When an ordered monolayer of the phosphonic acid C6H7O3P (R-PO(OH)2 → RPO3* + H2, R = phenyl) on bare Al(111) surface (3.63 molecules per nm², 1 per cell) is calculated with optB88-vdW on rev-vdW-DF2 geometries (remark: not checked against measurements; a thicker slab binds a little more weakly), the reaction energy per molecule (from the uncoated surface and the gas, negative if favourable) is -3.85 eV.